Simulation summary

[DFT-HSE06] InAl₃P₄ (P-43m), tungsten at an interstitial site, an ordered alloy (remark: a lower state may be missing; this method missed its lab check on levels): zero-phonon line (ZPL) for hole capture at q = 0 = 1.33 eV, structural relaxation energy after a defect of charge 0 captures a hole = 0.17 eV, average phonon energy for hole capture in charge state 0 = 42 meV, lower limit on the Huang–Rhys factor for hole capture by a center of charge 0 = 4.0, classical activation barrier to radiationless hole capture at a centre of charge 0 = 2.00 eV, luminescence peak if a centre of charge 0 captures a hole radiatively = 1.16 eV